{"formula": "ordered Hf0.5Zr0.5O2", "sg": "Pc, No. 7", "case": "H in an interstitial position paired with Zr-site La, polar orthorhombic phase, Hf and Zr in alternate (001) planes, charge +1, spin 1/2, about C1 symmetry, nucleus: O with 1 Zr at 2.13 Å, 2 Hf at 2.15 to 2.24 Å and 1 La at 2.46 Å, 4.68 Å from the atom with the most spin", "xc": "DD-PBE0 on HSE06 geometries", "remark": "a lower, rearranged state exists", "¹⁷O isotropic hyperfine coupling constant [MHz]": -3.32, "electron–nuclear dipolar coupling constant T for ¹⁷O (A∥ = A_iso + 2T) [MHz]": -2.88, "CQ(¹⁷O) [MHz]": -1.75, "Voronoi atomic spin population ρ [electrons]": 0.016}
{"formula": "low quartz (silica)", "case": "Si-site Sn paired with Si-site Ga, charge 0, spin 1/2, about C1 symmetry, nucleus: O with 1 Si at 1.59 Å and 1 Ga at 1.75 Å, 2.78 Å from the atom with the most spin", "xc": "HSE06 hybrid DFT", "¹⁷O isotropic hyperfine coupling constant [MHz]": -0.40, "electron–nuclear dipolar coupling constant T for ¹⁷O (A∥ = A_iso + 2T) [MHz]": -4.38, "CQ(¹⁷O) [MHz]": -5.37, "EFG asymmetry parameter η": 0.40, "Voronoi atomic spin population ρ [electrons]": 0.022, "atomic p spin population ρp (PAW sphere) [electrons]": 0.020}
{"formula": "m-hafnium oxide", "case": "N in an interstitial position paired with Hf-site Nb, charge +1, spin 1/2, about C1 symmetry, nucleus: O with 1 N at 1.33 Å, 1 Nb at 2.03 Å and 2 Hf at 2.52 to 2.75 Å, part of the defect, 1.33 Å from the atom with the most spin", "xc": "PBEsol on HSE06 geometries", "remark": "this charge is never the stable one", "¹⁷O isotropic hyperfine coupling constant [MHz]": -14.1, "electron–nuclear dipolar coupling constant T for ¹⁷O (A∥ = A_iso + 2T) [MHz]": -57.4, "CQ(¹⁷O) [MHz]": -7.84, "Voronoi atomic spin population ρ [electrons]": 0.324}
{"formula": "hafnium silicate", "sg": "I41/amd, No. 141", "case": "Hf-site La paired with Hf-site La, charge 0, spin 1, about C1 symmetry, nucleus: O with 1 Si at 1.65 Å and 1 Hf at 2.09 Å, with the most spin", "xc": "DD-PBE0 on HSE06 geometries", "remark": "the defect's images may have set the spin's place", "¹⁷O isotropic hyperfine coupling constant [MHz]": -28.1, "electron–nuclear dipolar coupling constant T for ¹⁷O (A∥ = A_iso + 2T) [MHz]": -47.2, "CQ(¹⁷O) [MHz]": -9.66, "Voronoi atomic spin population ρ [electrons]": 0.576}